First-principles data

otherwise clean Si(001)-2×1, band of the Ge-Cl stretch of Cl bonded to Ge (one mode per cell) at the reacting site before the step H* + Cl* → HCl(g) (at the two atoms of one dimer (Si-H and Ge-Cl)), 2.4 nm² cell by DFT (PBEsol) -> harmonic wavenumber 373 cm-1
a-SiO$_{2}$ terminated by OH at an areal density of 4.1 nm⁻², band of the skeletal bend at CH bonded to two C (mixed with the skeletal bend at C bonded to two C and Si; the 3rd highest in wavenumber of 3 such; one mode per cell) at the reacting site after the step O-H* + SiPh(OMe)3 → O-SiPh(OMe)2* + MeOH, 1.5 nm² cell by rev-vdW-DF2 (remark: such values missed their lab check in r2SCAN+rVV10; one small patch, and a learned potential made the glass; the product may have lower forms) -> harmonic wavenumber 385 cm-1
hydroxylated monoclinic HfO2(-111), with 2.3 terminal OH and 2.3 bridging OH per nm², band of the bend of OH bonded to two Hf (the 4th highest in wavenumber of 4 such; one mode per cell) at the reacting site after the step O-H* + WF6 → O-WF5* + HF, 1.3 nm² cell by r²SCAN+rVV10 (remark: such values missed their lab check in r2SCAN+rVV10; the product may have lower forms) -> harmonic wavenumber 616 cm-1
β-Si$_{3}$N$_{4}$(0001) covered with NH$_{2}$ (6.0 nm⁻²) and NH (6.0 nm⁻²), band of the antisymmetric Si-N stretch of NH bonded to two Si (mixed with the rock of NH2 bonded to Si; one mode per cell) at the reacting site after the step N-H* + Hf(NEtMe)4 → N-Hf(NEtMe)3* + HNEtMe, 1.5 nm² cell by DFT (PBEsol) (remark: such values missed their lab check in r2SCAN+rVV10; the product may have lower forms) -> harmonic wavenumber 903 cm-1
4H-SiC (P63mc), interstitial C next to interstitial H, 4H polytype, charge +1, Cs symmetry, local vibrational mode: the highest of 6, mainly a stretch of C-H by DFT (r2SCAN) -> harmonic wavenumber 2952 cm-1, harmonic wavenumber (D in place of the defect's H) 2162 cm-1, harmonic wavenumber (¹³C in place of ¹²C at the defect's C) 2945 cm-1
OH-terminated α-Al$_{2}$O$_{3}$(0001) with 15.3 bridging OH nm⁻², band of the O-H stretch of OH bonded to two Al (the higher in wavenumber of 2 such; 3 modes per cell) at the reacting site before the step O-H* + SiCl4 → O-SiCl3* + HCl, 1.4 nm² cell by rev-vdW-DF2 (remark: such values missed their lab check in r2SCAN+rVV10) -> harmonic wavenumber (intensity-weighted mean) 3732 cm-1
(OH + H)/Ge(100)-(2×1) with one pair on every dimer and all pairs oriented alike along the row, band of the O-H stretch of OH bonded to Ge (4 modes per cell) at the reacting site before the step O-H* + HfCl4 → O-HfCl3* + HCl, 1.3 nm² cell by r²SCAN+rVV10 -> harmonic wavenumber (intensity-weighted mean) 3756 cm-1, anharmonic wavenumber (Morse estimate) 3568 cm-1, harmonic wavenumber with D in place of H 2735 cm-1